{"formula": "orthorhombic BaSb2Te4", "sg": "Pnma, #62", "xc": "HSE", "calculated direct band gap [eV]": 0.78, "calculated SOC-corrected band gap [eV]": 0.42}
{"formula": "cubic K2GaIO6", "sg": "Fm-3m, #225", "xc": "r²SCAN", "E_form [eV per atom]": -1.2}